First-principles data

Q: What does r2SCAN+rVV10 give for the reaction O-H* + Si(OMe)4 + H2O → O-Si(OMe)3* + MeOH + H2O (first ligand exchange) on low-cristobalite SiO2(101) carrying 4.9 single (Q³) SiOH groups per 100 Å² (A_cell = 1.63 nm²)?
A: The zero-point correction to the co-adsorption energy of both molecules before reaction is 0.13 eV and the zero-point correction to the reaction energy (from the separated reactants to the separated products) is -0.03 eV.